Computed values

When a Ni-for-Cu substitution in tetragonal Hf-Cu compound Hf₃Cu (space group P4/mmm) (1 in 8) is calculated with LDA, the electronic density of states near the Fermi level (within about 0.4 eV) is 0.902 states/eV per atom.

When CdI2-type titanium ditelluride is calculated with LDA, the electronic density of states near the Fermi level (within about 0.4 eV) is 0.572 states/eV per atom.

When a neutral Cu antisite on the Mn site in tetragonal Mn-Rh-Cu-Ga compound MnRh₄CuGa₂ (space group P4/mmm) (32-atom cell) is calculated with r2SCAN (remark: not the ground state), the electronic density of states near the Fermi level (within about 0.4 eV) is 0.728 states/eV per atom, the degree of spin polarisation around E_F is 12.49 %, the net spin magnetic moment per cell is 14.24 Bohr magnetons and the maximum spin magnetic moment on a single atom is 3.920 Bohr magnetons.

We ran r2SCAN on a Ba-for-Gd substitution in Pu2C3-type gadolinium sesquicarbide (12.5% Ba) and found that its electronic density of states near the Fermi level (within about 0.4 eV) is 0.406 states/eV per atom, its degree of spin polarisation around E_F is -19.50 %, its net spin magnetic moment per cell is 51.38 Bohr magnetons and its maximum spin magnetic moment on a single atom is 7.124 Bohr magnetons.

We ran r2SCAN+SOC on an Y-for-Tb substitution in cubic Laves phase terbium dialuminide (12.5% Y) and found that its electronic density of states near the Fermi level (within about 0.4 eV) is 0.780 states/eV per atom, its net spin magnetic moment per cell is 44.93 Bohr magnetons, its maximum spin magnetic moment on a single atom is 5.981 Bohr magnetons and its maximum absolute local orbital moment is 0.651 Bohr magnetons.

When monoclinic Ca₂ZrSnP₂N₂ (space group P2/m) is calculated with GAM, the electronic density of states near the Fermi level (within about 0.4 eV) is 0.232 states/eV per atom.

We ran r2SCAN+D3(BJ) on a Cl-for-S substitution (site 4 of 4) in monoclinic zirconium titanium vanadium sulfide (Zr₂TiVS₈) (space group P2/m) (1 in 16) and found that its electronic density of states near the Fermi level (within about 0.4 eV) is 0.158 states/eV per atom, its degree of spin polarisation around E_F is 88.01 %, its net spin magnetic moment per cell is 3 Bohr magnetons and its maximum spin magnetic moment on a single atom is 1.660 Bohr magnetons.

When a Pd-for-Ni substitution (site 2 of 2) in monoclinic Ni-Cu-Al compound Ni₂CuAl₄ (space group C2/m) (12.5% Pd) is calculated with optPBE-vdW (remark: doubtful), the electronic density of states near the Fermi level (within about 0.4 eV) is 0.307 states/eV per atom.

We ran AM05 on a Ni-for-Co substitution in cubic V-Rh-Co compound V₆RhCo (space group Pm-3) (1 in 4) and found that its electronic density of states near the Fermi level (within about 0.4 eV) is 1.053 states/eV per atom.

When a Cd-for-Al substitution in cubic ytterbium dialuminide (space group Fd-3m) (1 in 16) is calculated with HSE06, the electronic density of states near the Fermi level (within about 0.4 eV) is 0.441 states/eV per atom.

We ran r2SCAN on the neutral Mo vacancy (site 2 of 5) in orthorhombic tungsten molybdenum nitride (W₃Mo₅N₄) (space group Pmm2) (24-atom cell) and found that its electronic density of states near the Fermi level (within about 0.4 eV) is 0.521 states/eV per atom.

We ran r2SCAN on a Ni-for-Co substitution (site 2 of 2) in tetragonal Mn-Fe-Co compound MnFeCo₂ (space group I-4m2) (25% Ni) and found that its electronic density of states near the Fermi level (within about 0.4 eV) is 0.948 states/eV per atom, its degree of spin polarisation around E_F is -45.75 %, its net spin magnetic moment per cell is 17.55 Bohr magnetons and its maximum spin magnetic moment on a single atom is 3.245 Bohr magnetons.

We ran r2SCAN on the neutral Al vacancy in hexagonal Ti-Fe-Al compound Ti₂FeAl₃ (space group P6₃/mmc) (36-atom cell) (remark: doubtful) and found that its electronic density of states near the Fermi level (within about 0.4 eV) is 0.798 states/eV per atom, its degree of spin polarisation around E_F is 6.96 %, its net spin magnetic moment per cell is 5.061 Bohr magnetons and its maximum spin magnetic moment on a single atom is 2.492 Bohr magnetons.

We ran SOGGA11 on tetragonal Ta-Pt compound TaPt₂ (space group I4/mmm) and found that its electronic density of states near the Fermi level (within about 0.4 eV) is 0.375 states/eV per atom.

We ran PBEsol on NbPtPd4 (space group Cmmm) and found that its electronic density of states near the Fermi level (within about 0.4 eV) is 0.706 states/eV per atom, its isotropic shear modulus μ (Hill approximation) is 89.38 GPa, its aggregate Young's modulus Y (VRH) is 236.5 GPa, its Poisson's ratio (Hill) is 0.323, its longitudinal wave velocity of the polycrystalline aggregate is 5.088 km/s and its aggregate shear-wave velocity V_S is 2.602 km/s.

We ran PBEsol on an In-for-Al substitution in tetragonal Pd-Cu-Al compound Pd₂CuAl₄ (space group P4/mmm) (1 in 16) and found that its electronic density of states near the Fermi level (within about 0.4 eV) is 0.302 states/eV per atom.

We ran vdW-DF3-opt2 on a neutral O interstitial defect in tetragonal Zr-Mo-Al compound ZrMoAl₆ (space group P4/mmm) (32-atom cell) and found that its electronic density of states near the Fermi level (within about 0.4 eV) is 0.396 states/eV per atom.

We ran HSE06 on FeCoPt6Cu8 (space group P-1) and found that its electronic density of states near the Fermi level (within about 0.4 eV) is 0.251 states/eV per atom, its degree of spin polarisation around E_F is -3.77 % and its maximum spin magnetic moment on a single atom is 3.458 Bohr magnetons.

We ran AM05 on tetragonal Cr-Pd-Au compound CrPd₂Au (space group P4/mmm) and found that its electronic density of states near the Fermi level (within about 0.4 eV) is 0.995 states/eV per atom, its degree of spin polarisation around E_F is 70.48 % and its maximum spin magnetic moment on a single atom is 3.216 Bohr magnetons.

We ran HSE06 on a Li-for-Pd substitution in orthorhombic palladium boride (Pd₂B) (space group Pnnm) (1 in 16) and found that its electronic density of states near the Fermi level (within about 0.4 eV) is 0.205 states/eV per atom.

When the neutral Zn vacancy in tetragonal Mg-Pd-Zn compound MgPd₂Zn (space group I4/mmm) (32-atom cell) is calculated with HSE06, the electronic density of states near the Fermi level (within about 0.4 eV) is 0.206 states/eV per atom.

When MnCo3B2 (space group Fmm2) is calculated with HSE06, the electronic density of states near the Fermi level (within about 0.4 eV) is 0.245 states/eV per atom, the degree of spin polarisation around E_F is -26.77 % and the maximum spin magnetic moment on a single atom is 3.272 Bohr magnetons.

When Pb substituting for Sn in SnSbAs2 (space group R3m) (1 in 7) is calculated with r2SCAN+rVV10, the electronic density of states near the Fermi level (within about 0.4 eV) is 0.394 states/eV per atom.

We ran r2SCAN on tetragonal rhenium chromium iron silicide (Re₈CrFeSi₆) (space group I-42m) and found that its electronic density of states near the Fermi level (within about 0.4 eV) is 0.629 states/eV per atom, its degree of spin polarisation around E_F is -5.91 %, its maximum spin magnetic moment on a single atom is 2.278 Bohr magnetons and its ΔE_mix vs. I4/mcm Re₄CrSi₃ and I4/mcm Re₄FeSi₃ is -3.342 meV per atom.